Calculated properties

binary-encounter-Bethe (BEB) theory on Hartree-Fock orbitals with an ωB97M-V threshold run on gaseous Mo(vinyl)F5, name: pentafluoro(vinyl)molybdenum (remark: not checked against measurements; Hartree-Fock's electronic state may differ from DFT's) finished: total electron-impact ionization cross section at 12 eV = 0.0875 Å², total electron-impact ionization cross section at 15 eV = 0.483 Å², total electron-impact ionization cross section at 20 eV = 1.65 Å², total electron-impact ionization cross section at 30 eV = 5.36 Å², total electron-impact ionization cross section at 50 eV = 9.46 Å², total electron-impact ionization cross section at 70 eV = 11.2 Å²
binary-encounter-Bethe (BEB) theory on Hartree-Fock orbitals with an ωB97M-V threshold run on gaseous HCOOH, name: formic acid (remark: not checked against measurements) finished: total electron-impact ionization cross section at 12 eV = 0.0342 Å², total electron-impact ionization cross section at 15 eV = 0.290 Å², total electron-impact ionization cross section at 20 eV = 0.963 Å², total electron-impact ionization cross section at 30 eV = 2.50 Å², total electron-impact ionization cross section at 50 eV = 4.11 Å², total electron-impact ionization cross section at 70 eV = 4.71 Å²
binary-encounter-Bethe (BEB) theory on Hartree-Fock orbitals with an ωB97M-V threshold run on gaseous GaCl(OH)2, name: chlorodihydroxogallium (remark: not checked against measurements) finished: total electron-impact ionization cross section at 12 eV = 0.00726 Å², total electron-impact ionization cross section at 15 eV = 0.600 Å², total electron-impact ionization cross section at 20 eV = 2.40 Å², total electron-impact ionization cross section at 30 eV = 5.16 Å², total electron-impact ionization cross section at 50 eV = 7.75 Å², total electron-impact ionization cross section at 70 eV = 8.59 Å²
binary-encounter-Bethe (BEB) theory on Hartree-Fock orbitals with an ωB97M-V threshold run on gaseous MoF5, name: molybdenum pentafluoride (remark: not checked against measurements; Hartree-Fock's electronic state may differ from DFT's) finished: total electron-impact ionization cross section at 12 eV = 0.0402 Å², total electron-impact ionization cross section at 15 eV = 0.130 Å², total electron-impact ionization cross section at 20 eV = 0.495 Å², total electron-impact ionization cross section at 30 eV = 2.79 Å², total electron-impact ionization cross section at 50 eV = 5.58 Å², total electron-impact ionization cross section at 70 eV = 6.94 Å²
binary-encounter-Bethe (BEB) theory on Hartree-Fock orbitals with an ωB97M-V threshold run on gaseous FeOF2, name: difluorooxoiron (remark: not checked against measurements; its ionization threshold is unsure; Hartree-Fock's electronic state may differ from DFT's) finished: total electron-impact ionization cross section at 12 eV = 0.00199 Å², total electron-impact ionization cross section at 15 eV = 0.0832 Å², total electron-impact ionization cross section at 20 eV = 0.655 Å², total electron-impact ionization cross section at 30 eV = 2.33 Å², total electron-impact ionization cross section at 50 eV = 4.27 Å², total electron-impact ionization cross section at 70 eV = 5.15 Å²
binary-encounter-Bethe (BEB) theory on Hartree-Fock orbitals with an ωB97M-V threshold run on gaseous RuHF2, name: difluorohydridoruthenium (remark: not checked against measurements; Hartree-Fock's electronic state may differ from DFT's) finished: total electron-impact ionization cross section at 12 eV = 0.0476 Å², total electron-impact ionization cross section at 15 eV = 0.248 Å², total electron-impact ionization cross section at 20 eV = 1.29 Å², total electron-impact ionization cross section at 30 eV = 3.38 Å², total electron-impact ionization cross section at 50 eV = 5.41 Å², total electron-impact ionization cross section at 70 eV = 6.19 Å²
binary-encounter-Bethe (BEB) theory on Hartree-Fock orbitals with an ωB97M-V threshold run on gaseous WO2Et2, name: diethyldioxotungsten (remark: not checked against measurements; Hartree-Fock's electronic state may differ from DFT's) finished: total electron-impact ionization cross section at 12 eV = 0.184 Å², total electron-impact ionization cross section at 15 eV = 1.12 Å², total electron-impact ionization cross section at 20 eV = 4.60 Å², total electron-impact ionization cross section at 30 eV = 10.2 Å², total electron-impact ionization cross section at 50 eV = 15.3 Å², total electron-impact ionization cross section at 70 eV = 16.7 Å²
binary-encounter-Bethe (BEB) theory on Hartree-Fock orbitals with an ωB97M-V threshold run on gaseous AsH2(NCO), name: (isocyanato)arsine (remark: not checked against measurements) finished: total electron-impact ionization cross section at 12 eV = 0.307 Å², total electron-impact ionization cross section at 15 eV = 1.06 Å², total electron-impact ionization cross section at 20 eV = 2.68 Å², total electron-impact ionization cross section at 30 eV = 5.35 Å², total electron-impact ionization cross section at 50 eV = 7.63 Å², total electron-impact ionization cross section at 70 eV = 8.21 Å²
binary-encounter-Bethe (BEB) theory on Hartree-Fock orbitals with an ωB97M-V threshold run on gaseous Sc(SH)3, name: tris(sulfanyl)scandium (remark: not checked against measurements; Hartree-Fock's electronic state may differ from DFT's) finished: total electron-impact ionization cross section at 12 eV = 1.23 Å², total electron-impact ionization cross section at 15 eV = 3.77 Å², total electron-impact ionization cross section at 20 eV = 7.82 Å², total electron-impact ionization cross section at 30 eV = 12.4 Å², total electron-impact ionization cross section at 50 eV = 15.3 Å², total electron-impact ionization cross section at 70 eV = 15.4 Å²
binary-encounter-Bethe (BEB) theory on Hartree-Fock orbitals with an ωB97M-V threshold run on gaseous SiF4(NHMe2), name: (dimethylamine)tetrafluorosilicon (remark: not checked against measurements) finished: total electron-impact ionization cross section at 12 eV = 0.0222 Å², total electron-impact ionization cross section at 15 eV = 0.240 Å², total electron-impact ionization cross section at 20 eV = 1.74 Å², total electron-impact ionization cross section at 30 eV = 5.90 Å², total electron-impact ionization cross section at 50 eV = 10.4 Å², total electron-impact ionization cross section at 70 eV = 12.1 Å²
binary-encounter-Bethe (BEB) theory on Hartree-Fock orbitals with an ωB97M-V threshold run on gaseous GeCl2Br2, name: dibromodichlorogermane (remark: not checked against measurements) finished: total electron-impact ionization cross section at 12 eV = 0.125 Å², total electron-impact ionization cross section at 15 eV = 1.94 Å², total electron-impact ionization cross section at 20 eV = 6.08 Å², total electron-impact ionization cross section at 30 eV = 11.4 Å², total electron-impact ionization cross section at 50 eV = 15.3 Å², total electron-impact ionization cross section at 70 eV = 15.9 Å²
binary-encounter-Bethe (BEB) theory on Hartree-Fock orbitals with an ωB97M-V threshold run on gaseous TaCl5(NMe3), name: pentachloro(trimethylamine)tantalum (remark: not checked against measurements; Hartree-Fock's electronic state may differ from DFT's) finished: total electron-impact ionization cross section at 12 eV = 0.191 Å², total electron-impact ionization cross section at 15 eV = 2.52 Å², total electron-impact ionization cross section at 20 eV = 9.12 Å², total electron-impact ionization cross section at 30 eV = 18.6 Å², total electron-impact ionization cross section at 50 eV = 26.6 Å², total electron-impact ionization cross section at 70 eV = 28.3 Å²
binary-encounter-Bethe (BEB) theory on Hartree-Fock orbitals with an ωB97M-V threshold run on gaseous Sc(OH)3, name: trihydroxoscandium (remark: not checked against measurements; Hartree-Fock's electronic state may differ from DFT's) finished: total electron-impact ionization cross section at 12 eV = 0.0906 Å², total electron-impact ionization cross section at 15 eV = 0.857 Å², total electron-impact ionization cross section at 20 eV = 2.57 Å², total electron-impact ionization cross section at 30 eV = 5.21 Å², total electron-impact ionization cross section at 50 eV = 7.66 Å², total electron-impact ionization cross section at 70 eV = 8.55 Å²
binary-encounter-Bethe (BEB) theory on Hartree-Fock orbitals with an ωB97M-V threshold run on gaseous Al(GeH3)Cl2, name: dichloro(germyl)aluminium (remark: not checked against measurements) finished: total electron-impact ionization cross section at 12 eV = 0.296 Å², total electron-impact ionization cross section at 15 eV = 1.89 Å², total electron-impact ionization cross section at 20 eV = 5.43 Å², total electron-impact ionization cross section at 30 eV = 9.88 Å², total electron-impact ionization cross section at 50 eV = 12.9 Å², total electron-impact ionization cross section at 70 eV = 13.2 Å²
binary-encounter-Bethe (BEB) theory on Hartree-Fock orbitals with an ωB97M-V threshold run on gaseous B(SiH3)Cl2, name: dichloro(silyl)borane (remark: not checked against measurements) finished: total electron-impact ionization cross section at 12 eV = 0.197 Å², total electron-impact ionization cross section at 15 eV = 1.33 Å², total electron-impact ionization cross section at 20 eV = 4.32 Å², total electron-impact ionization cross section at 30 eV = 8.43 Å², total electron-impact ionization cross section at 50 eV = 11.5 Å², total electron-impact ionization cross section at 70 eV = 11.9 Å²
binary-encounter-Bethe (BEB) theory on Hartree-Fock orbitals with an ωB97M-V threshold run on gaseous SiCl3(NH2), name: aminotrichlorosilane (remark: not checked against measurements) finished: total electron-impact ionization cross section at 12 eV = 0.132 Å², total electron-impact ionization cross section at 15 eV = 1.31 Å², total electron-impact ionization cross section at 20 eV = 4.50 Å², total electron-impact ionization cross section at 30 eV = 9.12 Å², total electron-impact ionization cross section at 50 eV = 13.0 Å², total electron-impact ionization cross section at 70 eV = 13.8 Å²